DFT results

We ran r2SCAN0 on Hf_Ga in Ga2S2Te (I41md) (substitution level 1/16) and found that its theoretical largest gap near EF is 1.951 eV, its theoretical energy gap between occupied and unoccupied states is 1.637 eV, its net spin magnetic moment per cell is 1 Bohr magnetons and its maximum spin magnetic moment on a single atom is 0.551 Bohr magnetons.
We ran hybrid DFT (HSE06) on Au_Si (site 2 of 2) in pseudowollastonite-type SrSiO3 (substitution level 1/6) and found that its a-axis length is 12.28 Å, its length of lattice vector b is 7.299 Å, its lattice parameter c is 11.00 Å, its mean dopant–neighbour distance over the 4 closest atoms is 1.972 Å and its relative variation of the volume per atom is 2.212 %.